Q: What does r²SCAN give for BiTiSbO6 (P312)?
A: The piezoelectric stress coefficient e33 maximized over crystal orientation is 0.37 C/m2, the piezoelectric coefficient d33 maximized over crystal orientation is 4.5 pC/N, the max. shear d coefficient is 13.6 pC/N, the hydrostatic d coefficient magnitude is 0.0 pC/N, the largest longitudinal piezoelectric voltage constant is 12.6 mV m/N and the maximum k_t² is 0.1 %.

Task: estimate the r2SCAN + SOC result for electrons in ZnIn2Se2S2 (P1).
Answer: peak thermoelectric power factor per relaxation time at 300 K 1.7 ×10¹⁰ W/(m K² s), peak thermoelectric power factor per relaxation time at 600 K 4.6 ×10¹⁰ W/(m K² s) and peak thermoelectric power factor per relaxation time at 900 K 8.1 ×10¹⁰ W/(m K² s)

Q: What does r2SCAN + SOC give for electrons in BaScSe2F (P4/mmm)?
A: The 600 K Seebeck coefficient when doped to 1e+18 carriers per cubic centimeter is -516 μV/K, the 600 K Seebeck coefficient when doped to 1e+19 carriers per cubic centimeter is -320 μV/K, the 600 K Seebeck coefficient when doped to 1e+20 carriers per cubic centimeter is -145 μV/K and the 600 K Seebeck coefficient when doped to 1e+21 carriers per cubic centimeter is -46 μV/K.

Task: estimate the r²SCAN result for TaRuAs (No. 216).
Answer: mean vibrational wavenumber of the Ta sublattice 149 1/cm, mean vibrational wavenumber of the Ru sublattice 210 1/cm and mean vibrational wavenumber of the As sublattice 193 1/cm

Q: What does r²SCAN give for 15R-carborundum (No. 160)?
A: The per cent change in a-axis length for a unit-cell volume change of 1 per cent is 0.33 and the % change in c per 1% change in cell volume is 0.33.

Task: estimate the r2SCAN+U result for NaCrGe2O6 pyroxene (for T = 600 K).
Answer: phonon thermal conductivity 2.5 W/(m·K), phonon thermal conductivity of the isotopically pure crystal 2.5 W/(m·K), lattice thermal conductivity κL for 100 nm grains 2.2 W/(m·K), lattice thermal diffusivity 0.76 mm²/s, CV/V 3.29 MJ/(m³ K) and heat-capacity-weighted anharmonic linewidth (% of frequency) 5.4

Task: estimate the r2SCAN + SOC result for electron carriers in KPrS2 (No. 166).
Answer: 300 K Seebeck coefficient when doped to 1e+18 carriers per cubic centimeter -536 μV/K, 300 K Seebeck coefficient when doped to 1e+19 carriers per cubic centimeter -340 μV/K, 300 K Seebeck coefficient when doped to 1e+20 carriers per cubic centimeter -157 μV/K and 300 K Seebeck coefficient when doped to 1e+21 carriers per cubic centimeter -43 μV/K

Task: estimate the r2SCAN + SOC result for electron carriers in Ag2PdF6 (No. 136) (remark: The undoped crystal's own electrons and holes change the coefficient by 10 μV/K or more up to 10¹⁹ per cm³ at 900 K, and the second set's often at heavier doping and lower temperature too. Those values hang on the gap, and on giving electrons and holes the same relaxation time. r2SCAN usually makes a gap too narrow. HSE06 gives these bands a gap of 1.92 eV).
Answer: 300 K Seebeck coefficient when doped to 1e+18 carriers per cubic centimeter -649 μV/K, 300 K Seebeck coefficient when doped to 1e+19 carriers per cubic centimeter -451 μV/K, 300 K Seebeck coefficient when doped to 1e+20 carriers per cubic centimeter -252 μV/K and 300 K Seebeck coefficient when doped to 1e+21 carriers per cubic centimeter -62 μV/K